When the reaction [C2H5O]* + MoO2Cl2 → Cl* + [C2H5O]MoO2Cl at a full inhibitor layer of ethanol (bound by EtOH + OH* → C2H5O* + H2O; 5.4 per nm²) on amorphous Al2O3 with 7.2 OH per nm² (1.11 nm² cell, gas at 10 Pa) is calculated with transition-state theory on rev-vdW-DF2//r²SCAN+rVV10 (remark: not checked against measurements; an unconfirmed saddle; one patch of a glass that a learned potential made; the separated products may be too high; the slab has a lower form; with estimated vibrations), the log10 of net reaction events per site per second at 250 °C, disregarding competing reactions is 2.7, the log10 of net reaction events per site per second at 400 °C, disregarding competing reactions is 1.8 and the log10 of net reaction events per site per second at 550 °C, disregarding competing reactions is 1.3. We ran transition-state theory on optB88-vdW//r²SCAN+rVV10 on the reaction CoCp(CO)2 → Co(C5H5)(CO)* + CO* (CoCp(CO)2 = dicarbonyl(cyclopentadienyl)cobalt) at a full inhibitor layer of butanethiol (bound by BuSH → C4H9S* + ½ H2; 5.7 per nm²) on clean ruthenium (0001) surface (surface cell area 1.57 nm², p = 10 Pa) (remark: not checked against measurements; a spectator ligand has slipped on or left its metal; the inhibitors move aside, over an unknown barrier; the product can fall back, so it assumes a further step that takes 1 s; the top may be a constrained point on the way into the layer; with estimated vibrations) and found that its log10 of net reaction events per site per second at 150 °C, disregarding competing reactions is -38.7, its log10 of net reaction events per site per second at 250 °C, disregarding competing reactions is -34.1 and its log10 of net reaction events per site per second at 350 °C, disregarding competing reactions is -31.0.